HfTiMoNi in F-43m, (110) surface, 8.8 Å film / mBEEF / DOS near EF (about ±0.2 eV) 0.815 states/eV per atom
orthorhombic MgIn₃Sn₂ (010) in No. 65, 21.4 Å thick / HSE06 (remark: doubtful) / DOS near EF (about ±0.2 eV) 0.366 states/eV per atom
monoclinic TaMoS₂Se₂ in No. 10, nanosheet, layer count 1 / r2SCAN+SOC / DOS near EF (about ±0.2 eV) 0.439 states/eV per atom
tetragonal SrNi₂Ga₂ in No. 129 / PBEsol / DOS near EF (about ±0.2 eV) 0.637 states/eV per atom / Voigt–Reuss–Hill shear modulus 26.79 GPa / aggregate Young's modulus Y (VRH) 73.00 GPa / elastic constant C11 140.5 GPa / elastic constant C12 48.33 GPa / elastic constant C13 76.23 GPa
MnFe2Ge in Fm-3m, (110) surface, 4.0 Å film / HSE06 / DOS near EF (about ±0.2 eV) 0.236 states/eV per atom / spin polarisation of the electronic states near the Fermi level -2.70 % / maximum spin magnetic moment on a single atom 4.221 Bohr magnetons
Mn₃Fe, (0001) slab, film thickness ca. 12 Å, {0001} surface in the underlying hexagonal setting, Sn substitution at the outermost Fe positions / HISS / DOS near EF (about ±0.2 eV) 0.453 states/eV per atom
tetragonal SrRh₂SiGe (110) in No. 129, 6.3 Å thick / optB86b-vdW / DOS near EF (about ±0.2 eV) 0.627 states/eV per atom
MgY₂Au, (110) slab, thickness ~8 Å, Hg replacing the outermost Au atoms / v2-sregTM / DOS near EF (about ±0.2 eV) 1.245 states/eV per atom
tetragonal HfZrBi in No. 107 / optB86b-vdW / DOS near EF (about ±0.2 eV) 0.910 states/eV per atom / average vF 2.889 10⁵ m/s
CoNi in R-3m / r2SCAN+rVV10 / DOS near EF (about ±0.2 eV) 0.969 states/eV per atom / average vF 3.378 10⁵ m/s / spin polarisation of the electronic states near the Fermi level -72.16 % / maximum spin magnetic moment on a single atom 1.909 Bohr magnetons; vs experiment: CoNi (Fm-3m): ordered moment = 1.8 μB (for Co, neutron diffraction)
RuAl₈, (100) slab, thickness ≈ 13 Å, indexed as {110} in the underlying cubic cell, Co substituted for the outermost Al / PBEsol / DOS near EF (about ±0.2 eV) 0.779 states/eV per atom / spin polarisation of the electronic states near the Fermi level -11.54 % / maximum spin magnetic moment on a single atom 0.700 Bohr magnetons
Ba2PtSi in Amm2, (010) surface, 10.1 Å film / PBEsol / DOS near EF (about ±0.2 eV) 0.813 states/eV per atom
Fe5Pt2PdNi2 in P4/mmm / PBEsol / DOS near EF (about ±0.2 eV) 0.698 states/eV per atom / spin polarisation of the electronic states near the Fermi level -49.88 % / Voigt–Reuss–Hill shear modulus 105.6 GPa / aggregate Young's modulus Y (VRH) 272.9 GPa / elastic constant C11 420.2 GPa / elastic constant C12 82.90 GPa
cubic Mg₃Ga (111) in No. 221, 12.4 Å thick / optB86b-vdW (remark: doubtful) / DOS near EF (about ±0.2 eV) 0.420 states/eV per atom
cubic PtGe₂ in No. 225 / r2SCAN+SOC / DOS near EF (about ±0.2 eV) 0.361 states/eV per atom / average vF 7.254 10⁵ m/s
GaSb, (100) slab, slab thickness of about 14 Å / PBEsol / DOS near EF (about ±0.2 eV) 0.436 states/eV per atom
orthorhombic Pd₆Au₅In (001) in No. 71, 18.7 Å thick / r2SCAN+SOC (remark: doubtful) / DOS near EF (about ±0.2 eV) 0.432 states/eV per atom
Ti₆CuTe₂, (101̄0) slab, film thickness ~12 Å, plane indexed on the ordered lattice, Hf replacing the outermost Ti atoms / r2SCAN / DOS near EF (about ±0.2 eV) 0.723 states/eV per atom / spin polarisation of the electronic states near the Fermi level 18.14 % / maximum spin magnetic moment on a single atom 0.708 Bohr magnetons
hexagonal CaCuBi (101̄0) in No. 189, 12.4 Å thick / r2SCAN / DOS near EF (about ±0.2 eV) 0.038 states/eV per atom
cubic CoNiZnGe (110) in No. 216, 8.1 Å thick / HSE06 / DOS near EF (about ±0.2 eV) 0.270 states/eV per atom / spin polarisation of the electronic states near the Fermi level 11.55 % / maximum spin magnetic moment on a single atom 1.862 Bohr magnetons
tetragonal Mg₅Pt₃ (101) in No. 140, 7.0 Å thick / N12 (remark: doubtful) / DOS near EF (about ±0.2 eV) 0.380 states/eV per atom
tetragonal Ta₅Te₂ in No. 139, nanosheet, layer count 2 / HSE12s / DOS near EF (about ±0.2 eV) 0.461 states/eV per atom
trigonal CoNi₂Cu₂ (101̄0) in No. 164, 8.6 Å thick / PBEsol / DOS near EF (about ±0.2 eV) 0.951 states/eV per atom / spin polarisation of the electronic states near the Fermi level -63.81 % / maximum spin magnetic moment on a single atom 1.845 Bohr magnetons
Co2NiCu in I-4m2, (100) surface, 7.0 Å film / PBEsol / DOS near EF (about ±0.2 eV) 1.203 states/eV per atom / spin polarisation of the electronic states near the Fermi level -71.67 % / maximum spin magnetic moment on a single atom 1.861 Bohr magnetons